Calculated properties

Q: What does r2SCAN give for CrNdOS (P4/nmm)?
A: The density ρ is 5.94 g cm⁻³.

Q: What does HSEsol give for KNdS2 (R-3m)?
A: The density ρ is 3.80 g cm⁻³ and the decomposition energy (negative if stable) is -153 meV atom⁻¹.

Q: What does r2SCAN give for SnNi3Ca2 (P6_3/mmc)?
A: The density ρ is 5.94 g cm⁻³, the decomposition energy (negative if stable) is 131 meV atom⁻¹, the energy of cohesion is 3.82 eV/atom and the total density of states (TDOS) at EF is 0.76 per eV per atom.

Task: estimate the r2SCAN result for PbBa5Ge2 (I4/mcm).
Answer: density ρ 5.31 g cm⁻³, decomposition energy (negative if stable) -5 meV atom⁻¹, energy of cohesion 3.30 eV/atom and total density of states (TDOS) at EF 0.21 per eV per atom

Task: estimate the PBE result for Sm3O4Br (P4/mmm).
Answer: density ρ 6.56 g cm⁻³ and decomposition energy (negative if stable) 110 meV atom⁻¹
In experiments on Sm3O4Br (phase not stated), the density is 6.64 g/cm³.

Q: What does PBE give for Np2P (P-3m1)?
A: The density ρ is 15.41 g cm⁻³, the decomposition energy (negative if stable) is -212 meV atom⁻¹, the energy of cohesion is 5.42 eV/atom and the total density of states (TDOS) at EF is 1.40 per eV per atom.

Q: What does r2SCAN+rVV10 give for titanium tetrafluoride (I4_1/amd) (non-spin-polarized)?
A: The density ρ is 4.05 g cm⁻³ and the energy of cohesion is 5.26 eV/atom.
Measurements on TiF4 (Pnma) find a density of 2.798 g/cm³ (293.7 K) and a cohesive energy of 5.06 eV per atom (heats of formation).

Q: What does r2SCAN give for Ba2Ru3Zn14 (R-3m)?
A: The density ρ is 7.50 g cm⁻³, the decomposition energy (negative if stable) is 46 meV atom⁻¹, the energy of cohesion is 2.46 eV/atom and the total density of states (TDOS) at EF is 0.43 per eV per atom.

Q: What does r2SCAN give for double perovskite UNiSr2O6?
A: The density ρ is 6.97 g cm⁻³, the decomposition energy (negative if stable) is 19 meV atom⁻¹ and the energy of cohesion is 6.01 eV/atom.

Task: estimate the PBE result for Pt2Ba2Ge (Fdd2).
Answer: density ρ 9.23 g cm⁻³, decomposition energy (negative if stable) 91 meV atom⁻¹, energy of cohesion 4.49 eV/atom and total density of states (TDOS) at EF 0.30 per eV per atom

Q: What does r2SCAN give for Mn2ZnSe4 (I-4)?
A: The density ρ is 4.75 g cm⁻³, the decomposition energy (negative if stable) is 174 meV atom⁻¹, the energy of cohesion is 3.20 eV/atom and the total density of states (TDOS) at EF is 0.37 per eV per atom.

Task: estimate the r2SCAN result for LiN (I-4m2).
Answer: density ρ 1.81 g cm⁻³, decomposition energy (negative if stable) 29 meV atom⁻¹, energy of cohesion 3.54 eV/atom and total density of states (TDOS) at EF 0.19 per eV per atom